First-principles data

According to r2SCAN with spin–orbit coupling, InCrVF6 [P312, trigonal] has a MAE density of -0.0033 MJ/m³ and a magnetic anisotropy energy (MAE) of -0.0015 meV per magnetic atom.

According to r2SCAN with spin–orbit coupling, Cr2FeIrN [Pmm2] has an orbital contribution to the Ir magnetic moment with spins oriented along the c axis of 0.048 μ_B, an orbital contribution to the N magnetic moment with spins oriented along the c axis of 0.001 μ_B, a Fe orbital magnetic moment (spin quantization axis along a) of 0.048 μ_B, an Ir orbital magnetic moment (spin quantization axis along a) of 0.027 μ_B and a N orbital magnetic moment (spin quantization axis along a) of 0.002 μ_B.

At the r2SCAN with spin–orbit coupling level, Cr3NiRh4 [I4/mmm, tetragonal] shows an orbital contribution to the Rh magnetic moment with spins oriented along the c axis of 0.025 μ_B.

At the HSE level, potassium electro-sodalite (K4Al3Si3O12) shows a theoretical VBM–CBM gap of 0.73 eV.

At the r²SCAN level, RuOsP4 [P2/m, monoclinic] shows a magnitude of CQ(Os) of 852 MHz and a max. NQR freq. (Os) of 460 MHz.

At the r²SCAN level, the 193Ir Mössbauer spectrum of BaIrV2O8 [P-3, trigonal] shows a quadrupole splitting ΔEQ of Ir of 5.17 mm/s, an EFG tensor eigenvalue Vzz for Ir of 33.5 ×10²¹ V/m² and a (Vxx − Vyy)/Vzz at the Ir site of 0.00.

At the r2SCAN+rVV10 level, PtBi3 [P2_1/m, monoclinic] shows an EFG tensor eigenvalue Vzz for Pt of -8.98 ×10²¹ V/m² and a (Vxx − Vyy)/Vzz at the Pt site of 0.70.

According to r²SCAN, the 197Au Mössbauer spectrum of TiCuAu2 [Pmmn, orthorhombic] has a quadrupole splitting ΔEQ of Au of 0.68 mm/s, an EFG tensor eigenvalue Vzz for Au of 6.42 ×10²¹ V/m² and a (Vxx − Vyy)/Vzz at the Au site of 0.10.